Computed values

The reaction HfCp(OMe)3 → C8H13HfO3* + H* (by C-H scission; HfCp(OMe)3 = (cyclopentadienyl)trimethoxohafnium) at a full inhibitor layer of aniline (bound by aniline → C6H6N* + ½ H2; 1.9 per nm²), less one molecule per cell, on bare Ru(0001) (1.57 nm² cell) was studied in r2SCAN+rVV10, where its reacting C-H distance at the transition state equals 1.32 angstrom, its reacting H-Ru distance at the transition state equals 1.69 angstrom and its reacting C-Ru distance at the transition state equals 2.14 angstrom.